{"compound": "Hf3TiS4Se4", "system": "Nb substituting for Hf (site 2 of 3) in a sheet, 1 in 9", "method": "HSE06", "electron affinity [eV]": 5.26}
{"compound": "ordered HfS0.5Se1.5", "space_group": "P2_1/m, No. 11", "system": "sheet, 2L", "method": "LDA", "electron affinity [eV]": 5.31}
{"compound": "Ga2AlAs3", "space_group": "Cc, No. 9", "system": "(010) surface, thickness t = 10.4 Å", "method": "HSE06", "electron affinity [eV]": 3.58}
{"compound": "SnGeSSe", "space_group": "P2_1/m, No. 11", "system": "sheet, 2L", "method": "HSE06@PBE", "electron affinity [eV]": 3.69}
{"compound": "MgCd3SeTe3", "space_group": "P3m1, No. 156", "system": "(11-20) surface, thickness t = 9.0 Å", "method": "r2SCAN", "electron affinity [eV]": 3.71}
{"compound": "SrOsO3", "space_group": "C2/m, No. 12", "system": "(001) surface, thickness t = 16.4 Å", "method": "r2SCAN", "electron affinity [eV]": 4.14}
{"compound": "TiS3", "system": "neutral antisite titanium on the sulfur sublattice (4-fold site) in a sheet, periodic cell with 32 atoms", "method": "r2SCAN", "remark": "doubtful", "electron affinity [eV]": 5.94}
{"compound": "In2B2PAs3", "space_group": "Cm, No. 8", "system": "(010) surface, thickness t = 7.5 Å", "method": "r2SCAN+D3(BJ)-ATM", "electron affinity [eV]": 4.01}
{"compound": "NaH", "space_group": "Fm-3m", "system": "(001) surface, 9.6 Å film", "method": "r2SCAN+D3(BJ)", "electron affinity [eV]": 0.65}
{"compound": "CsRbCaCl4", "system": "(100) film, around 8 angstroms thick, outermost calcium swapped out for strontium", "method": "HSEsol", "electron affinity [eV]": 1.22}
{"compound": "NH4At", "space_group": "P-43m, No. 215", "system": "(110) surface, thickness t = 15.4 Å", "method": "HSE06", "electron affinity [eV]": 2.27}
{"compound": "MgLu2TiO6", "space_group": "P2_1/c, No. 14", "system": "(010) surface, thickness t = 5.5 Å", "method": "r2SCAN+rVV10", "electron affinity [eV]": 2.43}